DFT results

Crystal  Space group  System  Theory  Remark  Result
alpha-Al2O3  R-3c  nitrogen in an interstitial position, charge +1, spin 1, about C1 symmetry  PBEsol on HSE06 geometries  a lower, rearranged state exists; the ground state is unsure  sum of Al atomic spin populations 0.08 electrons; sum of N atomic spin populations 1.05 electrons; sum of O atomic spin populations 0.87 electrons
w-AlN  -  aluminum vacancy adjacent to hydrogen in an interstitial position, charge +1, spin 3/2, about Cs symmetry  DD-PBE0 on HSE06 geometries  a state with opposed spins is lower; the ground state is unsure  sum of Al atomic spin populations 0.03 electrons; sum of H atomic spin populations 0.05 electrons; sum of N atomic spin populations 2.92 electrons